DFT results

According to HSE06 hybrid DFT, a Mg–Si defect pair (Mg_Ga–Si_Ga) in monoclinic Ga2O3 (lowest formation energy configuration for each q) (remark: the supercell may bias an open shell's anisotropy; not checked against measurements) has a slope of the formation energy with tensile biaxial strain in the (001) plane (charge +1, Fermi level at the valence band top) of 1 meV/% and a slope of the formation energy with tensile strain under uniaxial stress along [100] (charge +1, Fermi level at the valence band top) of -8 meV/%.

According to HSEsol, a Zn–Zr defect pair (Zn_In–Zr_In) in c-In2O3 (lowest formation energy configuration for each q) (remark: the pair may not be bound; the supercell may bias an open shell's anisotropy; not checked against measurements) has a slope of the formation energy with tensile biaxial strain in the (001) plane (charge +2, Fermi level at the valence band top, minimum over orientations) of -24 meV/%, a slope of the formation energy with tensile biaxial strain in the (001) plane (charge +2, Fermi level at the valence band top, maximum over orientations) of 93 meV/%, a slope of the formation energy with tensile strain under uniaxial stress along [110] (charge +2, Fermi level at the valence band top, minimum over orientations) of -9 meV/% and a slope of the formation energy with tensile strain under uniaxial stress along [110] (charge +2, Fermi level at the valence band top, maximum over orientations) of 42 meV/%.

At the r2SCAN meta-GGA level, Y on Hf's site next to interstitial H in HfO2 (Pca21) (in its lowest form at each charge) (remark: the supercell may bias an open shell's anisotropy; not checked against measurements) shows a slope of the formation energy with tensile biaxial strain in the (001) plane (charge +1, Fermi level at the valence band top) of -143 meV/% and a slope of the formation energy with tensile strain under uniaxial stress along [100] (charge +1, Fermi level at the valence band top) of -23 meV/%.

At the r2SCAN meta-GGA level, a Ga–vacancy defect pair (Ga_Al–Vac_O) in theta-Al2O3 (lowest formation energy configuration for each q) (remark: the supercell may bias an open shell's anisotropy; not checked against measurements) shows a slope of the formation energy with tensile biaxial strain in the (001) plane (charge -1, Fermi level at the valence band top) of -1 meV/% and a slope of the formation energy with tensile strain under uniaxial stress along [100] (charge -1, Fermi level at the valence band top) of -28 meV/%.